Compound, System, Functional, Calculated direct band gap [eV]
GeSnS4, sheet, PBE, 1.196